First-principles data

[r2SCAN+rVV10 with HSE06 band edges] 3R-MoS2 [R3m], Be on Mo's site (remark: a lower state may be missing): zero-phonon transition energy for hole capture by the q = -2 defect = 0.93 eV, E_rel (h⁺ capture at q = -2) = 0.07 eV, photoluminescence linewidth at room temperature for recombination of a valence-band hole with the defect in charge state -2 = 0.14 eV
[HSE] α-TeO2 [P41212], Pd on Te's site (remark: this charge state isn't settled): minimum Pd–O interatomic distance in charge state +3 = 1.90 angstrom, off-centre displacement of the Pd atom at charge +3 = 1.06 angstrom, minimum Pd–O interatomic distance in charge state +1 = 1.89 angstrom, off-centre displacement of the Pd atom at charge +1 = 0.45 angstrom, minimum Pd–O interatomic distance in charge state -1 = 1.95 angstrom, off-centre displacement of the Pd atom at charge -1 = 0.38 angstrom
[r2SCAN+rVV10] Si(100)-2×1 slab with the dangling bond of every dimer atom saturated by one H, reaction Si-H* + InMe2(dmp) → Si-InMe(dmp)* + CH4 (ligand exchange on a hydrogen-ended surface; dmp = 3-dimethylaminopropyl), 1.18 nm² supercell (remark: not checked against measurements): adsorption energy E_ads of the reactant (negative = exothermic) = -0.55 eV, reaction energy with reactants and products at infinite separation = -1.41 eV, energy of reaction ΔEr at the most favourable site studied (reactants and products both separated) = -1.48 eV, energy of reaction with all products still adsorbed, relative to the isolated reactants = -1.34 eV
[harmonic transition-state theory on rev-vdW-DF2] Rh(CO)₂* fragmentation step giving Rh(CO)* + CO* on an Rh(100) slab (remark: this method missed its lab check on barriers; an earlier saddle may be higher): log10 of the rate constant of the forward reaction in s⁻¹ at 200 °C = 10.3, log10 of the rate constant of the forward reaction in s⁻¹ at 300 °C = 10.6, log10 of the rate constant of the forward reaction in s⁻¹ at 400 °C = 10.8, lg(k_rev/s⁻¹) at 300 °C, site-normalised, unit coverages = 11.8
[r²SCAN] a-In-Zn-O (cation ratio In:Zn = 1:1), Zn atom (bonded to 5 O; 3.90 Å from the defect) at interstitial H (charge -1; as H on metal; nearest metals In at 1.8 Å, In at 1.9 Å, Zn at 2.9 Å, Zn at 3.0 Å and Zn at 3.2 Å) (remark: not checked against measurements; a learned potential made the glass; usually not the lowest form at this charge; without the cell's charged background, about 0.2 eV higher per unit of positive charge; with the core hole its sign may differ): initial-state Zn 1s core-level shift (CLS) from the mean Zn binding energy in the defect-free film = -0.43 eV, initial-state zinc 1s core-electron binding energy minus that of the same atom without the defect = -0.01 eV
[r²SCAN] a-Ga-Zn-O (cation ratio Ga:Zn = 1:2), Ga atom (neighbours O at 1.84, 1.86 and 1.89 Å; H at 1.56 Å; nearest metal Zn at 2.77 Å; 1.56 Å from the defect) at an O vacancy with one H 3.8 Å away (charge -1; as H on metal; the missing O was bonded to 2 Ga and 1 Zn; the metals nearest to the vacant site are Zn at 1.7 Å, Ga at 1.8 Å, Zn at 2.1 Å, Zn at 2.4 Å and Zn at 2.8 Å) (remark: such values missed their lab check; a learned potential made the glass; metals trap two of the electrons, and in HSE06 such forms are almost never as stable as charge +1; the sign means little, as η is near 1): ⁷¹Ga C_Q = 25.1 MHz, η (EFG) = 0.90
[ωB97M-V//ωB97X-D3(BJ)] gaseous YH(tBu)2, name: bis(tert-butyl)hydridoyttrium (remark: not checked against measurements): ionization energy without geometry relaxation = 7.33 eV, ionization energy (adiabatic, cation rearranged) = 6.51 eV, adiabatic electron affinity including structural rearrangement of the anion = 0.50 eV, VDE of the rearranged anion = 0.69 eV
[r2SCAN ΔSCF on r2SCAN+rVV10 geometries] a-Al₂O₃ (7.2 F/nm²), surface Al atom (bonded to F and 2 O, and to C of the adsorbate; 1.1 Å below the adsorbate-free surface's top heavy atom) beside reacted CF2 (split into CF (on Al and O) and F (on Al)), surface coverage 0.90 nm⁻² (remark: its lab check passed, but had no case like this; one small patch, and a learned potential made the glass; the surface is metastable, as it has a lower form; its calibration, in a metal, may not carry over; other products may be lower): binding energy Eb of the aluminum 2p3/2 level with respect to the vacuum level of the surface without adsorbates (calibrated to one measured line) = 80.57 eV
[RPBE-D3//r2SCAN+rVV10] NO adsorbed on chlorinated rutile TiO₂(110) with 2.6 terminal and 2.6 bridging Cl per nm², molecularly adsorbed at 0.87 per nm² (remark: not checked against measurements; depends on the slab's thickness): adsorption energy (negative if bound) = -0.34 eV
[HSE06 on r2SCAN geometries] additional nickel atom in the amorphous Si₄O₅N₂ matrix, charge state q = +1, arithmetic mean over cells (remark: not checked against measurements; a learned potential made the glass): activation barrier for moving 10 Å from the ground-state site = 1.74 eV
[GGA-PBEsol] GeNi [Pnma], MnP-type phase, lattice parameters b < a < c, shear deformation in the (010)[001] system with relaxation of the other stresses: shear component of the Cauchy stress at an imposed shear strain of 14% = 4.10 GPa
[PBEsol ΔSCF on r2SCAN+rVV10 geometries] Ru(0001) surface with a 1/4 ML p(2×2) oxygen adlayer in hcp hollow sites, Co atom (in C12H9Co2O6; bonded to 5 C) of reacted dicobalt hexacarbonyl tert-butylacetylene (split into C12H9Co2O6 (on O and Ru) and H (on Ru)), surface coverage 0.57 nm⁻² (remark: its lab check passed, but had no case like this; its calibration, in a metal, may not carry over; other products may be lower; less sure for a transition metal in a compound): Co 2p3/2 binding energy (referenced to the Fermi level, calibrated to one measured line) = 779.17 eV
[RPBE ΔSCF on r2SCAN+rVV10 geometries] clean cubic TaN(100) in a distorted geometry, Si atom (in I2Si; bonded to 2 I, and to Ta of the surface) of reacted SiI4 (split into I2Si (on Ta) and 2 × I (on Ta)), surface coverage 0.65 nm⁻² (remark: its lab check passed, but had no case like this; the thin slab distorts; the surface is metastable, as it has a lower form; the slab is probably too thin, so it may be 0.4 eV off; other products may be lower): Si 2p3/2 binding energy (referenced to the Fermi level, calibrated to one measured line) = 99.68 eV
[HSE] wurtzite AlN, Ag substituting for Al, N↑ − N↓ equivalent to 3 μB at q = +1 and 2 μB at q = 0: donor level (0/+1) above Ev = 1.01 eV, donor level (0/+1) below Ec = 4.58 eV
[r²SCAN] diamond-cubic Ge [Fd-3m], N on Ge's site next to interstitial O, at the measured lattice, charge +1, Cs symmetry, local vibrational mode: the 3rd highest of 5, shared by the defect's O and N: mode frequency (harmonic) = 431 cm-1, harmonic vibrational frequency (64-site supercell, single k-point) = 418 cm-1, harmonic wavenumber after ¹⁶O → ¹⁸O isotopic substitution of the defect's oxygen = 423 cm-1, harmonic frequency ω with nitrogen-15 substituted for the defect's nitrogen-14 atom = 426 cm-1
[r2SCAN on HSE06 geometries] N₂OSi₂ [Cmc2₁], F–F defect pair (F_O–F_O), charge -1, spin 1/2, about Cs symmetry, nucleus: N with 3 Si at 1.71 to 1.80 Å, 1.8 Å from the atom with the most spin, mean of 2 alike (remark: this charge is never the stable one): CQ(¹⁴N) = -2.14 MHz, spin-up minus spin-down electron count in the atom's Voronoi cell = 0.052 electrons